Calculated properties

We ran HSE06 ΔSCF on r²SCAN+rVV10 geometries on a C atom (in C5H7O; bonded to 2 C, and to Si of the surface) of reacted acetylacetone (enol) (split into C5H7O (on Si) and OH (on Si)) on pristine p(2×2)-reconstructed Si(100) with buckled dimers (adsorbed at an areal density of 0.85/nm²) (remark: not checked against measurements; other products may be lower; less sure, as electrons probably drifted into a level that the hole pulls down) and found that its core-level C 1s binding-energy shift (relative to C bonded to O and 2 C in gaseous Hacac, 1.31, 1.38 and 1.49 Å from its heavy neighbours) is -3.57 eV. We ran r2SCAN on the B self-interstitial in c-BN (most stable geometry for each charge state) (remark: not checked against measurements) and found that its relaxation volume (charge +3, Fermi level at the valence band top) is 8.3 Å³, its relaxation volume (charge +3, Fermi level at the conduction band bottom) is 9.9 Å³, its slope of the formation energy with tensile biaxial strain in the (001) plane (charge +3, Fermi level at the valence band top) is -319 meV/% and its slope of the formation energy with tensile strain under uniaxial stress along [110] (charge +3, Fermi level at the valence band top) is -160 meV/%. When an isolated Si⁰–Re⁰ atom pair (lowest state found, impact parameter b = 0, vs. Ecm) is calculated with scalar-relativistic CCSD(T) (remark: not checked against measurements; lacks spin-orbit coupling, which matters here; less sure, as one determinant describes the pair poorly), the distance of closest approach (at 30 eV) is 1.305 Å. When HfO2:(La,Mo) in the polar Pca2₁ phase, on 6.25% and 3.12% of cation sites respectively (zero pressure, single Hf29La2MoO64 SQS realization, uniform (no nucleation or domain walls) switching via Pbcm with through-plane O displacement past the cations) is calculated with r²SCAN+rVV10 (remark: not checked against measurements), the switching barrier is 150.6 meV per formula unit, the energy of the reversed state relative to the start, with the dopants left in place is 4.4 meV per formula unit and the spontaneous polarization (half the charge switched along c) is 68.0 μC/cm². When the post-reaction complex for the gas-phase ligand metathesis MoO2Cl2 + Al(CH3)3 → MoO2(CH3)Cl + Al(CH3)2Cl (in the singlet electronic state) is calculated with ωB97X-D3(BJ), the Al-Cl distance (bond that the reaction forms) is 2.26 Å and the Al-Cl Mayer bond order (bond that the reaction forms) is 0.64. We ran vdW-DF2 on GeI4 adsorbate on the clean (111) surface of copper (coverage 1.14 per nm², reacted: split into GeI (on Cu) and 3 × I (on Cu), 3 Ge-I bonds opened) (remark: the same calculation in r2SCAN+rVV10 missed its lab check) and found that its reactive adsorption energy from the gas (negative if exothermic) is -3.11 eV. When the surface reaction MoCl4_ads → MoCl3_ads + Cl_ads on Mo(110) with 10.7 × 10¹⁴ cm⁻² of preadsorbed Si (in-plane cell area 1.12 nm²) is calculated with harmonic transition-state theory on r²SCAN+rVV10//rev-vdW-DF2 (remark: the same calculation in rev-vdW-DF2 missed its lab check on clean surfaces' barriers; may be too fast, as any rise to the separated fragments isn't counted), the log10 of the forward rate constant in s⁻¹ (200 °C) is 10.7, the log10 of the forward rate constant in s⁻¹ (300 °C) is 11.0, the log10 of the forward rate constant in s⁻¹ (400 °C) is 11.2 and the log10 of the reaction probability per collision from the gas (300 °C) is 0.0. When missing O atom with S added, near the boundary of amorphous Al2O3 on amorphous InGaZnO4 (depth in a-InGaZnO4 = 0.2 Å, relative to interface 1) is calculated with r2SCAN (remark: one site in one model; one charge is only metastable; the glass itself may hold the carrier; the same calculation in HSE06 missed its lab check), the transition level above valence band of amorphous InGaZnO4 (+2/+1) is 1.75 eV. We ran HSE06-D3(BJ)//r²SCAN+rVV10 on tetrakis(dimethylamido)hafnium adsorbed on a full inhibitor layer of acetic acid (bound by AcOH + OH* → C2H3O2* + H2O; 3.4 per nm²), less one molecule per cell, on amorphous SiO2 with 4.1 OH per 100 Å² of surface (A = 1.45 nm² per cell) (remark: not checked against measurements; one patch of a glass that a learned potential made; the slab has a lower form) and found that its molecular adsorption energy (negative if bound) is -0.89 eV. When an O atom (neighbours Ga at 1.86 Å (which has 4 O), Ga at 1.89 Å (5 O), In at 2.15 Å (4 O); 5.02 Å from the defect) at an O vacancy holding one H (charge 0; as H on metal; the missing O was bonded to 3 Ga; nearest metals Ga at 1.7 Å, Ga at 1.9 Å, Ga at 2.2 Å, In at 3.1 Å and Ga at 3.4 Å) in amorphous In-Ga oxide (In:Ga = 1:5) is calculated with r2SCAN (remark: a learned potential made the glass; this form is never the stable one in HSE06), the net s spin on the atom (in its PAW sphere) is 0.010 electrons and the net p spin on the atom (in its PAW sphere) is 0.064 electrons. When the gas-phase reaction [Y(OtBu)3]2 → 2 Y(OtBu)3 is calculated with a collision-limit estimate on PBE0-D3(BJ) (remark: not checked against measurements), the log10 of an upper bound on the high-pressure rate constant in s⁻¹ (200 °C) is -8.8, the log10 of an upper bound on the high-pressure rate constant in s⁻¹ (300 °C) is -3.1 and the log10 of an upper bound on the high-pressure rate constant in s⁻¹ (400 °C) is 0.9. We ran transition-state theory on rev-vdW-DF2//r²SCAN+rVV10 on the etch step (*Ge)(*Si)SiF2 + HF(g) → (*Si)SiF3 + *GeH (HF breaking the Si-Ge back bond; once the site has reacted with 1 HF) on 2×1-reconstructed Si0.5Ge0.5(100) surface, one H per dimer atom (initial bond lengths of one Si at the site: Si–F 1.60 and 1.60 Å, Si–Si 2.35 Å, Si–Ge 2.38 Å, 1.22 nm² surface cell) (remark: r2SCAN+rVV10 missed its lab check on barriers; one random arrangement of the alloy) and found that its log10 of the rate of crossing the barrier in s⁻¹ (from the gas at 1 Torr, per free site, 25 °C) is -15.4, its log10 of the rate of crossing the barrier in s⁻¹ (from the gas at 1 Torr, per free site, 250 °C) is -7.5, its log10 of the rate of crossing the barrier in s⁻¹ (from the gas at 1 Torr, per free site, 600 °C) is -3.2 and its log10 of the rate constant of crossing the barrier in s⁻¹ (from the adsorbed state, 25 °C) is -8.3. When TlCu2Se2 (I4/mmm) (r2SCAN structure) is calculated with r²SCAN + SOC, the mean Fermi velocity is 4.22 ×10⁵ m/s. When an O atom (bonded to 1 In, 1 Ga and 1 Zn; 2.39 Å from the defect) at an O vacancy holding one H (charge -1; as H on metal; the missing O was bonded to 2 Ga and 2 Zn; nearest metals Zn at 1.3 Å, Zn at 1.6 Å, Ga at 2.3 Å, In at 2.8 Å and Ga at 3.2 Å) in amorphous phase of InGaZnO4 (3 K/ps quench) is calculated with LAK on r²SCAN geometries (remark: such values missed their lab check; a learned potential made the glass; it may ionize in a larger cell; metals trap two of the electrons, and in HSE06 such forms are almost never as stable as charge +1), the quadrupole coupling C_Q of ¹⁷O is -3.67 MHz. When wurtzite Al0.75Sc0.25N with Zn on 12.5% of the cation sites and compensating vacancies on 4.17% of the N sites (stress-free, one quasi-random Al30Sc12Zn6N46 cell, lowest unconstrained path found for polarization reversal in 48 formula units) is calculated with PBEsol (remark: not checked against measurements), the switching barrier is 51.2 meV per formula unit. We ran LDA on r²SCAN+rVV10 geometries on an MFM capacitor at 0 V (ferroelectric: tetragonal P4mm PbZr0.5Ti0.5O3 (001), both electrodes: Al (001)) (17 cation planes thick, ending in (Zr,Ti)O2, ordered alloy, fcc Al strained to fit the film, abrupt single-domain model) (remark: not checked against measurements; carriers spilled into the film in r2SCAN+rVV10, so barriers and fields reflect a pinned band edge, not the interface) and found that its out-of-plane electric field in the film (negative if it opposes the polarization) is 1.8 MV/cm.